formula	space group	case	method	proportion of bismuth p states at the bottom of the conduction band of a free-standing single layer [%]	proportion of bromine s states at the bottom of the conduction band of a free-standing single layer [%]	proportion of bromine p states at the bottom of the conduction band of a free-standing single layer [%]	proportion of tellurium s states at the bottom of the conduction band of a free-standing single layer [%]	proportion of tellurium p states at the bottom of the conduction band of a free-standing single layer [%]
Al2Bi3Br9Te3	Cm	orbitals: Al Bi Br Te	r2SCAN+D4	68	3	6	9	9